First-principles data

When Zn substituting for Al (site 1 of 2) in Ga3Al4P7 (Imm2) (1 in 8) is calculated with HSE06 hybrid DFT (remark: doubtful: it includes the strain energy of another functional's geometry), the substitution energy E_sub is 2.02 eV.
We ran r2SCAN+rVV10 on an Y_{Sr} center in SrAuP (P213) (substituted fraction x = 1/8) (remark: doubtful: it includes the strain energy of another functional's geometry) and found that its substitution energy E_sub is 0.41 eV.
When a Cd_{In} center in In4Ga3AlSe8 (P-42m) (substituted fraction x = 1/8) is calculated with r2SCAN meta-GGA, the substitution energy E_sub is 0.59 eV.
When an O_{B} center (6-fold site) in ZrIr3B4 (P63/m) (substituted fraction x = 1/16) is calculated with SevenNet-l3i5 (machine-learned potential), the substitution energy E_sub is 0.37 eV.
We ran HSE06 hybrid DFT on an Al_{Ga} center (8-fold site) in MgNi4Ga3 (R-3m) (substituted fraction x = 1/12) and found that its substitution energy E_sub is -0.51 eV.
We ran TM on a Bi_{Sn} center in VSnO2 (R-3m) (substituted fraction x = 1/7) (remark: doubtful: it includes the strain energy of another functional's geometry) and found that its substitution energy E_sub is 0.85 eV.
When Pb substituting for Al in chalcopyrite CuAlS2 (I-42d) (1 in 8) is calculated with HSE06 hybrid DFT (remark: doubtful: it includes the strain energy of another functional's geometry), the substitution energy E_sub is 3.60 eV.
When Cd substituting for In in Ba5InSi2 (Fmmm) (1 in 4) is calculated with r2SCAN+SOC, the substitution energy E_sub is 0.69 eV.